According to r2SCAN, LiAg3Ir2O6 in C2/m has a reflectance (450 nm) of 33 %, a reflectance (550 nm) of 30 %, a reflectance (633 nm) of 29 % and a reflectance (650 nm) of 28 %.

At the r2SCAN level, Ag₅Ga₄Sn in C2/m, monoclinic shows a reflectance (450 nm) of 82 %, a reflectance (550 nm) of 84 %, a reflectance (633 nm) of 85 % and a reflectance (650 nm) of 85 %.

At the r2SCAN level, Zr₂RuAl₃ in P6₃/mmc, hexagonal shows a reflectance (450 nm) of 51 %, a reflectance (550 nm) of 54 %, a reflectance (633 nm) of 55 % and a reflectance (650 nm) of 55 %.

According to r2SCAN, Zn13Ga3 in Amm2 has a reflectance (450 nm) of 61 %, a reflectance (550 nm) of 57 %, a reflectance (633 nm) of 56 % and a reflectance (650 nm) of 57 %.